Formula & Space group & Theory & Mean electron mass [m_e] \\
\hline
monoclinic InPS$_{4}$ & C2/m & r²SCAN+rVV10 & 0.64 \\